Simulation summary

diamond cubic Si (Fd-3m), Co on Si's site, charge -2, spin 3/2, about Td symmetry, nucleus: Si with 4 Si at 2.35 to 2.36 Å, 5.94 Å from the atom with the most spin, mean of 12 alike; PBEsol on HSE06 geometries (remark: sensitive to the k-mesh); Voronoi spin population of the atom: 0.020 electrons